Calculations on a neutral iridium-site vacancy (VIr) (site 1 of 2) in Ti₄MoIr₃ (space group #139) (32-atom cell) with r²SCAN+SOC yield an electronic density of states near the Fermi level (within about 0.4 eV) of 0.518 states/eV per atom.

With DFT-PBEsol, we obtain for Cu substituting for Al (3-fold site) in Mg3FeAl9Si5 (space group P-62m) (1 in 18) an electronic density of states near the Fermi level (within about 0.4 eV) of 0.248 states/eV per atom.

Calculations on In substituting for Si in SrPd2GaSi (space group P4/nmm) (1 in 8) with rev-vdW-DF2 yield an electronic density of states near the Fermi level (within about 0.4 eV) of 0.518 states/eV per atom.

With r²SCAN+rVV10, we obtain for a neutral platinum-on-aluminum antisite (PtAl) (8-fold site) in RuPtNi₂Al₂ (space group #99) (24-atom cell) an electronic density of states near the Fermi level (within about 0.4 eV) of 0.829 states/eV per atom.

Calculations on a neutral aluminum-site vacancy (VAl) (site 4 of 6) in Ta₂NbNi₃Al₆ (space group #8) (36-atom cell) with hybrid DFT (HSE06) yield an electronic density of states near the Fermi level (within about 0.4 eV) of 0.494 states/eV per atom.

Calculations on a neutral strontium-site vacancy (VSr) in Sr₂MoAlO₆ (space group #225) (40-atom cell) with DFT (LDA) yield an electronic density of states near the Fermi level (within about 0.4 eV) of 0.332 states/eV per atom, a spin polarisation of the electronic states near the Fermi level of 5.02 %, a net magnetic moment of the simulation cell (spin only) of 0.386 μB and a largest single-site spin moment (m_max) of 0.073 μB.

Calculations on a neutral indium-site vacancy (VIn) (next to 2 As and 2 P) in In₄NP₂As (space group #25) (32-atom cell) with MGGAC yield an electronic density of states near the Fermi level (within about 0.4 eV) of 0.218 states/eV per atom.

With DFT (r2SCAN), we obtain for NbCoGe (space group #62) an electronic density of states near the Fermi level (within about 0.4 eV) of 0.532 states/eV per atom.

With HISS, we obtain for a neutral palladium-on-hafnium antisite (PdHf) in HfTaPd₆ (space group #194) (32-atom cell) an electronic density of states near the Fermi level (within about 0.4 eV) of 0.237 states/eV per atom.

With rev-vdW-DF2, we obtain for Pb substituting for In (site 2 of 2) in Y9In3N2 (space group P-3m1) (1 in 6) an electronic density of states near the Fermi level (within about 0.4 eV) of 0.726 states/eV per atom.

Calculations on Si substituting for Sb in A15 V3Sb (space group Pm-3n) (1 in 8) with r²SCAN+SOC yield an electronic density of states near the Fermi level (within about 0.4 eV) of 0.815 states/eV per atom.

Calculations on RuFeP₂ (space group #26) with MS-PBEl yield an electronic density of states near the Fermi level (within about 0.4 eV) of 0.342 states/eV per atom, a spin polarisation of the electronic states near the Fermi level of -23.54 % and a largest single-site spin moment (m_max) of 0.335 μB.